tetragonal FeCu (space group P4/mmm) was studied in EAM (force field) (remark: doubtful: it relaxed to a cell whose proportions differ from the given one's by over 8%), where its atomic volume equals 12 Å^3/atom.
trigonal W₂MoTaN₄ (space group P3m1) (-2.4% uniaxial strain along [1-100]) was studied in DFT-PBEsol, where its atomic volume equals 10 Å^3/atom.